First-principles data

At the r²SCAN+rVV10 level, BiSbSe2Te (P2_1/m) shows an enthalpy of formation of -0.3 eV atom⁻¹.
According to HSE06 hybrid DFT, In2B3P5 (Imm2) (remark: doubtful: it includes the strain energy of another functional's geometry) has an enthalpy of formation of -0.1 eV atom⁻¹.
At the r2SCAN meta-GGA level, Fr6H2Br3Cl (Cm) shows an enthalpy of formation of -1.4 eV atom⁻¹.
According to r2SCAN meta-GGA, LiZn2ScO4 (I-42m) has an enthalpy of formation of -2.3 eV atom⁻¹.
According to vdW-DF3-opt1, In4AlP4Sb (R3m) has an enthalpy of formation of -0.2 eV atom⁻¹.
At the DFT (PBEsol) level, BaMg4O5 (C2/m) shows an enthalpy of formation of -2.6 eV atom⁻¹.
At the DFT (PBEsol) level, Al3BP4 (P-4m2) shows an enthalpy of formation of -0.4 eV atom⁻¹.
At the HSE06 hybrid DFT level, In4GaSb5 (indium gallium antimonide) (R3m) (remark: doubtful: it includes the strain energy of another functional's geometry) shows an enthalpy of formation of -0.2 eV atom⁻¹.
According to SCAN, Mg4TeO7 (R3) (remark: doubtful: it includes the strain energy of another functional's geometry) has an enthalpy of formation of -1.6 eV atom⁻¹.
At the revTPSS level, RbTaO3 (rubidium tantalum oxide) (R-3) (remark: doubtful: it includes the strain energy of another functional's geometry) shows an enthalpy of formation of -2.6 eV atom⁻¹.
According to r2SCAN meta-GGA, ZrRu6Si4 (zirconium ruthenium silicide) (P-6m2) has an enthalpy of formation of -0.6 eV atom⁻¹.
At the r²SCAN+D3(BJ) level, MgCdZn2Se4 (magnesium cadmium zinc selenide) (P3m1) shows an enthalpy of formation of -0.9 eV atom⁻¹.
According to DFT (PBEsol), Ba2SiS4 (P2_1/m) has an enthalpy of formation of -1.7 eV atom⁻¹.
At the r2SCAN meta-GGA level, Na2Te (sodium telluride) (P4/nmm) shows an enthalpy of formation of -1.1 eV atom⁻¹. Measurements on Na2Te (Fm-3m) find a formation enthalpy of -84 kcal/mol, or -1.21 eV/atom (298 K).
According to DFT (PBEsol), PtPdCu2 intermetallic (Fm-3m) has an enthalpy of formation of -0.1 eV atom⁻¹.
According to HSE06 hybrid DFT, BaAlSb2O8 (P-3m1) has an enthalpy of formation of -1.6 eV atom⁻¹.
According to MACE-MPA-0 (machine-learned potential), BaMgTl2Cl6 (barium magnesium thallium chloride) (R-3) has an enthalpy of formation of -1.8 eV atom⁻¹.
At the r²SCAN+D3(BJ) level, TeAsBr (P3m1) shows an enthalpy of formation of -0.3 eV atom⁻¹.
At the HSE06 hybrid DFT level, Ta3Si (Pm-3m) (remark: doubtful: it includes the strain energy of another functional's geometry) shows an enthalpy of formation of -0.2 eV atom⁻¹. Measurements on Ta3Si (P42/n) find a formation enthalpy of -36.9 kcal/mol (298 K).
According to DFT (PBEsol), Pb2HgSnSe4 (lead mercury tin selenide) (P2/m) has an enthalpy of formation of -0.4 eV atom⁻¹.
At the RPA@r²SCAN level, AgNiP (F-43m) shows an enthalpy of formation of 0.1 eV atom⁻¹.
At the r²SCAN+SOC level, Ba4CaS5 (barium calcium sulfide) (R-3m) (remark: doubtful: it includes the strain energy of another functional's geometry) shows an enthalpy of formation of -2.4 eV atom⁻¹.
According to DFT (PBEsol), RbCo2P2 (rubidium cobalt phosphide) (I4/mmm) has an enthalpy of formation of -0.6 eV atom⁻¹.
At the DFT-LDA level, Ti2MnRu intermetallic (Fm-3m) shows an enthalpy of formation of -0.5 eV atom⁻¹.
At the MS-PBEl level, PdZnAgCu intermetallic (P4mm) shows an enthalpy of formation of -0.1 eV atom⁻¹.
According to r²SCAN+SOC, Mo3Ag intermetallic (P2/m) has an enthalpy of formation of 0.4 eV atom⁻¹.
At the PET-MAD-S 1.6 (machine-learned potential) level, Au2Al3 intermetallic (P-3m1) shows an enthalpy of formation of -0.4 eV atom⁻¹.
At the HSE06 hybrid DFT level, Ta4Nb2C3 (tantalum niobium carbide) (P31m) shows an enthalpy of formation of -0.8 eV atom⁻¹.
According to r2SCAN meta-GGA, TlCuHfSe3 (thallium copper hafnium selenide) (Cmcm) has an enthalpy of formation of -1.0 eV atom⁻¹.
At the rev-vdW-DF2 level, SrCoIn2 intermetallic (Cmcm) (remark: doubtful: it includes the strain energy of another functional's geometry) shows an enthalpy of formation of -0.2 eV atom⁻¹.
According to PET-OMAD-S (machine-learned potential), InAl3Sb2As2 (R3m) has an enthalpy of formation of -0.2 eV atom⁻¹.
According to r²SCAN+D3(BJ), MgTi2Au3 intermetallic (P4/mmm) has an enthalpy of formation of -0.5 eV atom⁻¹.